Computed values

Within r²SCAN, Zr2CH (P3m1) is found to have a ρ_calc of 6.14 g/cm³, a formation energy ΔE_cp relative to the most competing phases of 24 meV/atom, a cohesive energy (E_coh) of 6.15 eV per atom and a N(E_F) of 0.45 per eV per atom. Within r²SCAN+rVV10, monoclinic InLi3Cl6 is found to have a ρ_calc of 2.82 g/cm³, a formation energy ΔE_cp relative to the most competing phases of 21 meV/atom and a cohesive energy (E_coh) of 3.38 eV per atom.